DFT results

r2SCAN+rVV10 run on Ba₃Ag₂C₆S₄ [R32, no. 155] finished: calculated minimum vertical gap between the valence and conduction bands = 0.11 eV
GGA-PBE run on Rb2LiLaH5 [P4/nmm] finished: net magnetization = 0.00 μB per atom
r²SCAN run on Os3As2P4 [Pnnm] finished: Young's modulus E = 375 GPa
r²SCAN run on Fe4Ni5Ge3 [P4/mmm] finished: volume = 11.5 Å^3/atom
a learned potential, which relaxed it where DFT didn't run on ReIr₄Cu₃ [P-6m2, no. 187] finished: MLIP-relaxed volume = 13.41 Å^3/atom, formation energy ΔEf predicted by a machine-learned interatomic potential (MLIP) for its own relaxed structure = -0.004 eV per atom, MLIP E_hull (MLIP-relaxed structure) = 87 meV atom⁻¹
r²SCAN run on Th4Ir4Pd3Pt [Pmmm] finished: net magnetization = 0.00 μB per atom
r2SCAN+U fit to orders run on K2CrOF5 [Cmcm] finished: magnon bandwidth from energy mapping = 0.000 meV, Curie-Weiss temperature from energy mapping = -1 K, magnon speed from a fit to the energies of magnetic configurations = 0.2 km s⁻¹
r²SCAN run on Ba₂CoAsO₆ [R-3m, no. 166] finished: formation energy = -2.17 eV per atom
rev-vdW-DF2 run on AsOCl₃ [P2₁/m, no. 11] finished: volume = 29.7 Å^3/atom
r²SCAN run on KBiF6 [P42/mcm] finished: density = 4.28 g/cm³, decomposition energy ΔEd (compound minus competing phases) = 5 meV atom⁻¹, cohesive energy of the solid = 3.43 eV per atom
HSE run on Ba2CdAs2 [Cmc21] finished: calculated energy gap = 1.02 eV
r²SCAN run on K₄CaU₃O₁₂ [Im-3m, no. 229] finished: net magnetization = 0.00 μB per atom
GGA-PBE run on LaRhGe [P4/nmm, no. 129] finished: density = 7.96 g/cm³, cohesive energy of the solid = 5.32 eV per atom, D(EF) = 0.35 per eV per atom
PBEsol with Hubbard-I f levels run on EuGeSbO6 [P312] finished: calculated energy gap within Hubbard-I (either gapless or with a 4f level as a gap edge) = 3.2 eV
GGA-PBE run on MnFe₂CoB₄ [Pm, no. 6] finished: max. atomic moment = 1.59 μB, saturation magnetisation μ_0M_s = 0.78 T, magnitude of the spin polarization at the Fermi level = 71 %, energy advantage of parallel spin alignment over the best alternative arrangement = 5 meV per magnetic atom
r²SCAN run on L12 Ni₃Sn finished: compression modulus = 187 GPa